Computed values

trigonal IrGe4 (P3121), r²SCAN geometry by LAK + Boltzmann transport with a constant relaxation time (remark: the same calculation in r2SCAN missed its lab check on Hall coefficients for a constant mean free path; so anisotropic that a polycrystal's value can lie far from the mean) => weak-field ordinary Hall coefficient at 295 K with the magnetic field along the a axis 11.5 ×10⁻¹⁰ m³/C, weak-field ordinary Hall constant at 295 K for a c-axis field (positive if hole-like) 21.8 ×10⁻¹⁰ m³/C, orientationally averaged weak-field ordinary Hall coefficient at 295 K 15.0 ×10⁻¹⁰ m³/C
reaction Al(CH3CH(CH2)CH3)2(iPr-amd)* → Al(CH3CH(CH2)CH3)2* + iPr-amd* on Al/Co-terminated CoAl(110), iPr-amd: N,N'-diisopropylacetamidinate by rev-vdW-DF2 (remark: this method missed its lab check) => energy barrier for the surface reaction from the adsorbed initial state 0.52 eV, transition-state energy relative to the gas-phase reactant -0.96 eV